Simulation summary

When the gas-phase oxidative addition IrCp + HI → IrHCpI is calculated with ωB97X-D3(BJ), the I···H distance for the cleaved bond in the product is 2.92 Å, the MBO(I···H) for the cleaved bond in the product is 0.02, the new Ir–I bond length in the product is 2.54 Å, the MBO(Ir–I) for the new bond in the product is 1.00, the new Ir–H bond length in the product is 1.60 Å and the MBO(Ir–H) for the new bond in the product is 0.93.

We ran ωB97X-D3(BJ) on the reactant-complex minimum on the gas-phase potential energy surface for the oxidative addition IrCl3 + HI → IrHCl3I (triplet) and found that its I–H distance (bond broken in the reaction) is 1.62 Å, its Mayer bond index of the I-H bond that the reaction cleaves is 0.95, its r(Ir–I) for the bond made in the reaction is 2.60 Å, its iridium-iodine bond order from Mayer analysis for the bond that the reaction forms is 0.60, its r(Ir–H) for the bond made in the reaction is 3.26 Å and its iridium-hydrogen bond order from Mayer analysis for the bond that the reaction forms is 0.00.